Simulation summary

| Compound | System | Functional | Remark | Result |
|---|---|---|---|---|
| Si3N4/GaN (polar faces) | interstitial H (charge -1; 1.0 Å into the amorphous Si3N4 from the interface at the N face (000-1) of GaN; nearest its centre are H at 0.0 Å, Si at 1.5 Å and H at 2.2 Å) in a stack | PBEsol on HSE06 geometries | atoms' shifts narrowly missed their lab check; one small model of the interface | initial-state Ga 2p binding-energy shift caused by the defect (one atom 3.2 Å from the defect's centre) -0.26 eV; initial-state Si 2p binding-energy shift caused by the defect (one atom 3.3 Å from the defect's centre) -0.44 eV |
| Al2O3 on Al0.25Ga0.75N(0001) | Ga dangling bond (backed by three N) with added OH (charge 0; 0.3 Å into the amorphous Al2O3 from the interface at the Ga face (0001) of Al0.25Ga0.75N; nearest its centre are O at 0.6 Å, H at 1.1 Å and Ga at 1.4 Å) in a stack | PBEsol on HSE06 geometries | atoms' shifts narrowly missed their lab check; one small model of the interface; the glass has partly ordered | initial-state Ga 2p binding-energy shift caused by the defect (one atom 1.4 Å from the defect's centre) 0.15 eV; initial-state N 1s binding-energy shift caused by the defect (one atom 2.5 Å from the defect's centre) 0.18 eV; initial-state Al 2p binding-energy shift caused by the defect (one atom 2.5 Å from the defect's centre) -0.08 eV; initial-state N 1s binding-energy shift caused by the defect (one atom 2.7 Å from the defect's centre, the lower in value of 2 sorts there) 0.06 eV; initial-state N 1s binding-energy shift caused by the defect (one atom 2.7 Å from the defect's centre, the higher in value of 2 sorts there) 0.17 eV; initial-state O 1s binding-energy shift caused by the defect (one atom 2.8 Å from the defect's centre) -0.31 eV |